GaN, beryllium–iron defect pair (Be(Ga)–Fe(Ga)), charge 0, spin 3, about C1 symmetry, nucleus: Fe with 4 N at 1.96 to 1.98 Å, part of the defect and with the most spin
functional: PBEsol on HSE06 geometries
remark: transition-metal guests' couplings missed their lab check; a state with opposed spins is lower; not HSE06's ground state; not a gapped ground state in this method; the orbital term is left out, and may be large
A_iso(⁵⁷Fe): -9.36 MHz
anisotropic ⁵⁷Fe hyperfine coupling constant b (A∥ = a + 2b): -0.06 MHz

InP, substitutional iron impurity at the indium site, charge -1, spin 2, about D2d symmetry, nucleus: Fe with 4 P at 2.43 Å, part of the defect and with the most spin
functional: PBEsol on HSE06 geometries
remark: transition-metal guests' couplings missed their lab check; a mean over unlike nuclei or directions; another electronic state than HSE06's; the orbital term is left out, and may be large
A_iso(⁵⁷Fe): -7.38 MHz
anisotropic ⁵⁷Fe hyperfine coupling constant b (A∥ = a + 2b): -2.02 MHz